Computed values

## cubic Ag(111)/orthorhombic ZrGe2(021) junction
r²SCAN+rVV10 results
ideal work of separation (W_sep): 1.82 J/m^2
smallest cross-interface atomic separation: 2.50 Å
Φ(Ag) − Φ(ZrGe2): -0.178 eV

## cubic PaN(100)/cubic TiN(100) junction
r²SCAN+rVV10 results
ideal work of separation (W_sep): 1.70 J/m^2
smallest cross-interface atomic separation: 2.40 Å
Φ(PaN) − Φ(TiN): 0.201 eV

## Al(111) deposited on LiF(001) (rock salt type)
r²SCAN+rVV10 results
remark: this method failed a lab check: a work of adhesion's change between two substrates
separation work: 0.220 J/m^2
adhesion energy W_ad (capped at twice the metal's surface energy): 0.219 J/m^2
wetting angle: 142 °

## tetragonal AgInSe2(110)/cubic RbH(100) junction, coincidence cell 3
r²SCAN+rVV10 results
ideal work of separation (W_sep): 0.573 J/m^2
smallest cross-interface atomic separation: 1.75 Å
dipole potential step across the interface: 1.49 eV